First-principles data

[DD-RSH-CAM] cubic diamond (carbon), F_C defect: ZPL for capture of a valence-band hole (initial charge state -1) = 3.65 eV, lattice relaxation energy for hole capture by the -1 charge state = 0.07 eV, luminescence peak if a centre of charge -1 captures a hole radiatively = 3.59 eV, FWHM at 300 K of the luminescence from hole capture by a centre of charge -1 = 0.14 eV
[r²SCAN with HSE06 band edges] BN in F-43m, Zr on B's site (remark: not converged with the cell's size; this method missed its lab check on levels): ZPL for capture of a valence-band hole (initial charge state 0) = 4.87 eV, lattice relaxation energy for hole capture by the 0 charge state = 0.55 eV, mean phonon energy Eph for capture of a hole by the 0 charge state = 108 meV, lower limit of the Huang-Rhys parameter for hole capture at q = 0 = 5.1, classical nonradiative hole-trapping barrier (defect charge 0 before capture) = 8.46 eV, FWHM at 300 K of the luminescence from hole capture by a centre of charge 0 = 0.58 eV